Calculated properties

- AlSBr [P3m1]: MS0 (remark: doubtful: it includes the strain energy of another functional's geometry) total energy with respect to the P21/m structure 22.61 meV/atom